Simulation summary

Within HSE06 on r2SCAN geometries, an In atom (neighbours O at 2.04, 2.13, 2.19, 2.20 and 2.24 Å; nearest metal Ga at 3.13 Å; 2.39 Å from the defect) at an O vacancy (charge +1; the missing O was bonded to 1 In, 1 Ga and 2 Zn; nearest metals Ga at 1.9 Å, Zn at 2.3 Å, In at 2.4 Å, Zn at 2.4 Å and In at 3.6 Å) in a-InGaZnO4 (remark: a learned potential made the glass; it may ionize in a larger cell; this form is never the stable one in HSE06) is found to have a s-projected atomic spin population (PAW sphere) of 0.006 electrons, an on-site p spin magnetisation within the PAW radius of 0.004 electrons and a l = 2 spin population in the atom's PAW augmentation sphere of 0.003 electrons.